Computed values

formula & symmetry & case & theory & result \\
\hline
La2CuC & Immm & - & MACE-MPA-0 (machine-learned potential) & lowest optical phonon at the zone centre (negative if imaginary) 58.37 cm⁻¹ \\
2H-TaSe2 & P63/mmc & +2.25% shear strain between [1-100] and [0001] & HSE06+D3(BJ) & lowest optical phonon at the zone centre (negative if imaginary) 21.52 cm⁻¹ \\
SrLi4N2 & I41/amd & - & PET-OMAD-S (machine-learned potential) & lowest optical phonon at the zone centre (negative if imaginary) 72.96 cm⁻¹ \\
CuRuHf2 & Fm-3m & ε_[110] = +1.6%, uniaxial & DFT-PBEsol & lowest optical phonon at the zone centre (negative if imaginary) 109.0 cm⁻¹ \\
SrSc2O4 (strontium scandate) & Ama2 & -0.5% equibiaxial strain in (010) & DFT-PBEsol & lowest optical phonon at the zone centre (negative if imaginary) -55.36 cm⁻¹; mean electronic relative permittivity 3.529; long-wavelength refractive index (mean over directions) 1.879 \\
Ba3SiO5 & I4/mcm & - & DFT-PBEsol & lowest optical phonon at the zone centre (negative if imaginary) 42.81 cm⁻¹; mean electronic relative permittivity 3.898; long-wavelength refractive index (mean over directions) 1.974; birefringence (extraordinary less ordinary index) -0.015 \\
GaInPSb & Pmm2 & ε_[100] = -1.5%, uniaxial & DFT (r2SCAN) & lowest optical phonon at the zone centre (negative if imaginary) 30.43 cm⁻¹ \\
ZnRh3Ca2 & R-3m & - & PET-MAD-S 1.6 (machine-learned potential) & lowest optical phonon at the zone centre (negative if imaginary) 110.2 cm⁻¹ \\